Simulation summary

[r2SCAN] a-InGaZnO4 model prepared by cooling at 3 K/ps, Ga atom (bonded to 5 O; to 4 O without the defect; 3.96 Å from the defect) at an O vacancy (charge +2; the missing O was bonded to 3 In; nearest metals In at 2.2 Å, In at 2.3 Å, In at 2.4 Å, Zn at 2.8 Å and Ga at 3.4 Å) (remark: such values missed their lab check; a learned potential made the glass; includes a lasting rearrangement of the glass): ⁷¹Ga QCC (C_Q) = -10.0 MHz, ηQ = 0.74